First-principles data

- 3rd TS of Sn-O scission in SnO2 wet etching (etchant H3PO4, water solvent, cluster model Sn(OH)3-OSn(OH)3), 1 further explicit water, etchant at 1 mol/L, a path on which the metal first binds the new group; at this point: Sn-O breaks: ωB97M-V/SMD//B3LYP-D4 Wiberg bond index of the Sn–O bond to the leaving group 0.04, q_IAO(central Sn) 2.04 e, net atomic charge of the leaving O from IAO population analysis -0.89 e
- first intermediate species in the mechanism by which HF2⁻ splits the Sn–O linkage of Sn(OH)2F–OSn(OH)3 (a molecular cluster model of SnO2) in water, 3 further explicit waters, etchant at 1 mol/L, a path on which the metal first binds the new group; at this point: with the bond whole and a new group other than water on the metal: ωB97M-V/SMD//B3LYP-D4 Wiberg bond index of the Sn–O bond to the leaving group 0.43, q_IAO(central Sn) 2.03 e, net atomic charge of the leaving O from IAO population analysis -0.88 e